Relaxed structures from a DFT study of the aqueous cleavage of the B-O bond of B(OH)2-OSi(OH)3 (a cluster model of borosilicate glass) by HF2⁻; 2 further explicit waters

They can include metastable forms and fragments. Learned potentials proposed many of the starting structures.

The reactants' complex (1 B, 2 F, 10 H, 8 O and 1 Si atoms, charge -1, singlet), relaxed in B3LYP-D4 in a continuum of water:
22
pbc="F F F"
O 0.347 2.584 -0.306
Si -0.492 1.175 -0.211
O -0.979 0.982 1.329
O -1.72 1.239 -1.282
O 0.523 -0.001 -0.664
B 1.461 -0.946 -0.297
O 2.768 -0.607 -0.096
O 1.107 -2.257 -0.161
F -2.627 -1.216 -1.822
F -1.513 -2.636 -0.394
O 3.102 2.097 -0.36
O -1.946 -1.433 1.95
H -0.03 3.403 0.049
H -1.357 0.097 1.597
H -2.128 0.375 -1.529
H 2.935 0.364 -0.192
H 0.138 -2.409 -0.288
H 3.536 2.489 0.413
H -2.107 -1.889 -1.167
H 2.171 2.405 -0.312
H -1.797 -1.953 1.122
H -1.392 -1.863 2.62

The products' complex (1 B, 2 F, 10 H, 8 O and 1 Si atoms, charge -1, singlet), relaxed in B3LYP-D4 in a continuum of water:
22
pbc="F F F"
O 0.033 -2.92 1.941
Si -0.277 -1.507 1.171
O -0.812 -0.423 2.268
O -1.396 -1.915 0.054
O 1.08 -0.934 0.441
B -0.011 2.449 0.246
O -0.759 2.111 1.438
O 1.233 1.706 0.279
F 0.228 3.856 0.152
F -0.781 2.116 -0.945
O 1.42 -1.309 -2.284
O -1.197 -0.361 -2.146
H 0.59 -2.891 2.733
H -0.825 0.535 1.99
H -1.409 -1.36 -0.773
H -1.636 2.52 1.438
H 1.814 1.95 -0.455
H 1.179 0.063 0.395
H 1.485 -2.247 -2.522
H 1.393 -1.295 -1.299
H -0.288 -0.672 -2.362
H -1.064 0.528 -1.76

An intermediate (1 B, 2 F, 10 H, 8 O and 1 Si atoms, charge -1, singlet), relaxed in B3LYP-D4 in a continuum of water:
22
pbc="F F F"
O -1.666 -1.064 0.152
Si -0.409 -1.629 1.042
O -0.321 -3.272 0.972
O -0.665 -1.205 2.6
O 1.009 -1.112 0.473
B 1.625 0.118 0.049
O 0.908 1.343 0.602
O 1.648 0.182 -1.4
F 2.944 0.2 0.596
F 0.199 1.229 2.86
O -1.16 2.214 -0.832
O -0.881 -0.105 -2.274
H -1.474 -0.816 -0.785
H -1.097 -3.78 1.249
H -0.399 -0.267 2.815
H 0.139 1.672 0.05
H 2.083 0.984 -1.723
H 0.595 1.312 1.666
H -0.946 3.017 -1.333
H -1.222 1.498 -1.504
H 0.098 -0.053 -2.111
H -1.007 -0.464 -3.164

An intermediate (1 B, 2 F, 10 H, 8 O and 1 Si atoms, charge -1, singlet), relaxed in B3LYP-D4 in a continuum of water:
22
pbc="F F F"
O 0.049 -1.394 -2.327
Si -0.735 -0.364 -1.336
O -1.956 0.197 -2.296
O -1.307 -1.226 -0.065
O 0.195 0.868 -0.859
B 0.541 1.572 0.355
O -0.582 2.216 1.031
O 1.132 0.608 1.326
F 1.531 2.563 0.016
F 2.878 -0.842 0.643
O -2.254 0.313 1.96
O 2.1 -2.701 -1.159
H 0.796 -1.91 -1.926
H -2.434 0.984 -1.995
H -1.692 -0.722 0.699
H -1.012 2.865 0.456
H 2.101 -0.181 0.942
H 1.346 1.024 2.174
H -1.712 1.096 1.677
H -3.177 0.576 1.819
H 2.4 -2.065 -0.47
H 1.791 -3.477 -0.665

A reactant or product on its own (2 F, 5 H and 2 O atoms, charge -1, singlet), relaxed in B3LYP-D4 in a continuum of water:
9
pbc="F F F"
F 1.159 -2.201 0.22
O -0.884 0.713 -1.926
O -0.2 -0.304 0.536
F 0.864 1.399 1.77
H 0.511 -1.314 0.38
H -0.169 1.326 -2.152
H -0.633 0.356 -1.037
H 0.358 0.596 1.204
H -1.006 -0.57 1.005

A reactant or product on its own (2 F, 5 H and 2 O atoms, charge -1, singlet), relaxed in B3LYP-D4 in a continuum of water:
9
pbc="F F F"
F 1.141 -2.291 0.336
O -0.749 0.631 -2.013
O -0.195 -0.35 0.511
F 0.898 1.422 1.698
H 0.433 -1.284 0.438
H -0.375 1.524 -2.024
H -0.554 0.291 -1.106
H 0.419 0.648 1.197
H -1.018 -0.591 0.964
